First-principles data

With LDA+SOC, we obtain for an Al-on-Ge substitution in Ge2Ti2Te5 [P-3m1, trigonal] (dopant: Al, 12.5%) a density of states within about 0.4 eV of the Fermi level of 0.708 states/eV per atom. With GGA-PBE, we obtain for a Mg-on-In substitution in InGaN2 [R-3m, rhombohedral] (1 out of 7) (remark: doubtful) a substitution energy of -1.58 eV. With GGA-PBE, we obtain for LiSi2N3 [Cmc21, orthorhombic] a formation energy of -1.16 eV per atom. With GGA-PBE, we obtain for the (100) facet of PtIrGe2 [Pmn21, orthorhombic] (3.7 Å thick) a density of states within about 0.4 eV of the Fermi level of 0.646 states/eV per atom.